MACE-MPA-0 (machine-learned potential) predicts that TaCrNb2C4 [C2/m] has a formation energy of -0.39 eV per atom. PET-OMAD-S (machine-learned potential) predicts that monoclinic In1 Li1 Na1 S4 Sb1 [P2/m] has a formation energy of -0.80 eV per atom. r2SCAN meta-GGA gives tetragonal Nb2 Si10 Ta1 V2 [I4/mmm] a formation energy of -0.38 eV per atom. r2SCAN meta-GGA gives TiVB2 [Amm2] a formation energy of -0.89 eV per atom. HSE06 hybrid DFT gives rhombohedral In2 Se4 Sn1 [R$\bar{3}$m] (remark: doubtful: it includes the strain energy of another functional's geometry) a formation energy of -0.53 eV per atom. SevenNet-0 (machine-learned potential) predicts that tetragonal Cu1 Rh1 Ti4 [P4/mmm] has a formation energy of -0.40 eV per atom. RPA@PBEsol gives tetragonal Co1 Ni3 [I4/mmm] (remark: doubtful: it includes the strain energy of another functional's geometry) a formation energy of -0.01 eV per atom. DFT-LDA predicts that orthorhombic As2 Ge1 S2 Te2 [Pmm2] (remark: doubtful: it includes the strain energy of another functional's geometry) has a formation energy of -0.01 eV per atom. rev-vdW-DF2 predicts that CoAsO4 [Pnc2] has a formation energy of -1.25 eV per atom. r2SCAN meta-GGA gives Ba3Sr3SnPb2Ge3 [C2] a formation energy of -0.72 eV per atom. GGA-PBEsol gives tetragonal Fe1 Ni3 Y4 [I4/mmm] a formation energy of -0.21 eV per atom. r2SCAN meta-GGA predicts that tetragonal Cu1 Ni1 Ru4 Ta2 [P4/mmm] has a formation energy of -0.22 eV per atom. PET-MAD-S 1.6 (machine-learned potential) predicts that monoclinic Li4 Si2 Sr3 [C2/m] (remark: doubtful: it relaxed to a cell whose proportions differ from the given one's by over 8%) has a formation energy of -0.25 eV per atom. HSE06+D3(BJ) predicts that hexagonal Mo2 S8 W1 Zr1 [P$\bar{6}$m2] (remark: doubtful: it includes the strain energy of another functional's geometry) has a formation energy of -1.09 eV per atom. r2SCAN+rVV10 gives ZrNbSe2Te2 [P-3m1] a formation energy of -0.93 eV per atom. GGA-PBEsol predicts that ZrCu4Ga [F-43m] has a formation energy of -0.16 eV per atom. r2SCAN meta-GGA predicts that tetragonal Hg1 In2 Sc1 [P4/mmm] has a formation energy of -0.38 eV per atom. WC gives Ti3S5 [C2/c] a formation energy of -1.51 eV per atom. HSE06 hybrid DFT predicts that cubic Fe7 Ge1 [Fm$\bar{3}$m] (remark: doubtful: it includes the strain energy of another functional's geometry) has a formation energy of -0.01 eV per atom. Experiment gives Ca1 Si2 (C12, R-3m) a formation enthalpy of -151 kJ/mol (298 K). GGA-PBEsol predicts that tetragonal Ca1 Si2 [P4$_{2}$/mnm] has a formation energy of 0.39 eV per atom. PET-OMAD-S (machine-learned potential) gives 1T-NbSe$_{2}$ (remark: doubtful: it includes the strain energy of another functional's geometry) a formation energy of -0.86 eV per atom. rev-vdW-DF2 gives monoclinic As2 S1 Te2 [P2/m] a formation energy of -0.04 eV per atom. r2SCAN+D3(BJ) gives monoclinic Ag1 Ga1 Mg2 S3 Se1 [Cm] (remark: doubtful: it includes the strain energy of another functional's geometry) a formation energy of -1.14 eV per atom. r2SCAN-L gives FePt6Ni [P4/mmm] (remark: doubtful: it includes the strain energy of another functional's geometry) a formation energy of -0.11 eV per atom. GGA-PBEsol gives MnGe4Te5 [I4] (remark: not the ground state) a formation energy of -0.06 eV per atom. r2SCAN meta-GGA gives Fe2PtAlC [P4/mmm] (remark: doubtful) a formation energy of -0.04 eV per atom. GGA-PBEsol gives trigonal As4 Au2 Sr3 Zn2 [P$\bar{3}$m1] a formation energy of -0.79 eV per atom. HSE06 hybrid DFT gives SrAg4 [I4/mmm] (remark: doubtful: it includes the strain energy of another functional's geometry) a formation energy of -0.11 eV per atom. r2SCAN meta-GGA predicts that trigonal Bi1 Ir1 La1 O6 [P$\bar{3}$1c] has a formation energy of -1.78 eV per atom. GGA-PBEsol predicts that cubic Cd3 Nb1 [Pm$\bar{3}$m] has a formation energy of 0.11 eV per atom. GGA-PBEsol predicts that hexagonal Se1 Sn2 [P6$_{3}$/mmc] has a formation energy of -0.16 eV per atom. GGA-PBEsol gives orthorhombic Au3 Ge1 La4 [Pmm2] a formation energy of -0.78 eV per atom.